Calculations on the abstraction reaction BBr3 + GeH3 → BBr2 + GeH3Br in the gas phase with ωB97X-D3(BJ) yield a length of the newly formed Ge–Br bond in the second product of 2.30 Å, a Ge-Br Mayer BO (bond formed, product 2) of 1.01 and a Hirshfeld charge of the germanium atom in the second product of 0.30 e.